1. dried amorphous SiO2, with strained, exposed Si and 1.4 free OH per nm², C atom (in CF2; bonded to 2 F, and to O and Si of the surface) of reacted CF2 (inserted into a surface Si-O bond), coverage 0.69 per nm²: HSE06 ΔSCF on r²SCAN+rVV10 geometries (remark: not checked against measurements; one small patch, and a learned potential made the glass; the surface is metastable, as it has a lower form; other products may be lower) ΔBE(C 1s) vs. gas-phase CF2 (reference C bonded to 2 F) -1.84 eV